According to PBE+D3, neutral Li_Al (site 1 of 2) in monoclinic Ag1 Al3 Li2 O6 (#12) (calculated in a cell of 36 atoms) has a largest single-site spin moment (m_max) of 0.288 μB.